Computed values

fluorinated α-Al2O3 (0001) surface with an F coverage of 15.3 nm⁻², reaction Al* + F* + CH4(g) → Al(CH3)* + HF(g) at a top Al atom (originally bonded to 3 O and 3 F), lateral cell area of 1.37 nm²; HSE06-D3(BJ)//r²SCAN+rVV10 (remark: not checked against measurements); reaction energy ΔE for taking up the ligand 2.79 eV
chlorinated m-HfO2(-111) with 9.2 Cl/nm², reaction Hf(C2H5)2* + Cl* + C2H6(g) → Hf(C2H5)3* + HCl(g) at a top Hf atom (originally bonded to 4 O and 3 Cl), lateral cell area of 1.31 nm²; rev-vdW-DF2//r²SCAN+rVV10 (remark: not checked against measurements; includes the strain of a crowded layer; may include a rearrangement of the surface); reaction energy ΔE for taking up the ligand 2.45 eV